* Y2C electride (R-3m), +2.25% shear strain between [11-20] and [0001]: LDA density of states N(E) averaged over approximately E_F ± 0.2 eV 0.962 states/eV per atom, mean Fermi velocity ⟨v_F⟩ 2.189 10⁵ m/s
* Bi1 Co2 Mg1 O6 (R3, rhombohedral), under an applied pressure of 4 GPa: r²SCAN mean atomic volume 9.9 Å3/atom
* CoPt5 (P4/mmm): MACE-MPA-0 (machine-learned potential) mean atomic volume 15.0 Å3/atom
* Cr1 Se4 Te2 W2 (P3m1, trigonal), (0001) biaxial strain, ε = +0.75%: rev-vdW-DF2 elastic strain energy 1.435 meV/atom, mean in-plane stress (negative in compression) 1.410 GPa
* Co2PtCu (Pmmm): r²SCAN formation energy from the elements 0.00 eV/atom
* GaAlNSb (P2/m): PET-OMAD-S (machine-learned potential) (remark: without LO-TO splitting) top zone-centre optical mode 794 cm⁻¹
* Cu2 Ni5 V1 (I4/mmm, tetragonal), (001) biaxial strain, ε = -1.2%: r²SCAN density of states N(E) averaged over approximately E_F ± 0.2 eV 0.698 states/eV per atom, elastic strain energy 2.185 meV/atom, mean in-plane stress (negative in compression) -2.646 GPa
* Mo1 Ta2 Te6 (P6̄m2, hexagonal): r2SCAN+rVV10 mean atomic volume 27.8 Å3/atom
* Mg1 Ni2 O4 (I4₁/a, tetragonal), magnetic ordering: ferromagnetic: HSEsol net magnetic moment μ 0.29 μB per atom
* Sr2SnH8 (C2/m), -2% biaxial strain in the (001) plane: PET-OMAD-S (machine-learned potential) mean atomic volume 13.8 Å3/atom
* Mo1 Pt1 Te4 (P6̄m2, hexagonal): r2SCAN+rVV10 calculated E_gap 0.00 eV
* Zr4MoGa3 (I4/mcm), at 16 GPa: r²SCAN calculated E_gap 0.00 eV
* Co1 Mo4 Nb5 (P4/mmm, tetragonal): r²SCAN reflectivity at 589 nm 61.25 %, refractive index n (λ = 589 nm) 3.024, extinction coefficient k at 589 nm 3.876, refractive index n (λ = 193 nm) 0.907, extinction coefficient k at 193 nm 3.095
* Cd6 Hg2 S7 Se1 (P3m1, trigonal): TASK hole effective mass (harmonic mean over directions) 0.495 m_0
* Mo1 S3 Se1 Sn1 (C2/m, monoclinic): r2SCAN+D3(BJ) mean atomic volume 21.3 Å3/atom
* C1 Cs1 N1 (Cc, monoclinic), under an applied pressure of 0.5 GPa: PET-OMAD-S (machine-learned potential) incompressibility 15 GPa